Computed values

Formula	Symmetry	Case	Functional	Remark	Result
InAlN2	Pna21	C on N's site, site 4a at 0.1 0.15 0.41	HSE06	further charges may be stable	trap level E<sub>t</sub> − E<sub>v</sub> (3+/+) 0.54 eV; trap depth E<sub>c</sub> − E<sub>t</sub> (3+/+) 2.24 eV; trap level E<sub>t</sub> − E<sub>v</sub> (+/0) 0.68 eV; trap depth E<sub>c</sub> − E<sub>t</sub> (+/0) 2.10 eV; trap level E<sub>t</sub> − E<sub>v</sub> (0/−) 1.31 eV; trap depth E<sub>c</sub> − E<sub>t</sub> (0/−) 1.47 eV
m-HfO<sub>2</sub>	-	Mg<sub>Hf</sub>–Y<sub>Hf</sub> center	HSE06	the host may rearrange around Mg_Hf–Y_Hf(+1)	trap level E<sub>t</sub> − E<sub>v</sub> (+/0) 0.66 eV; trap depth E<sub>c</sub> − E<sub>t</sub> (+/0) 5.02 eV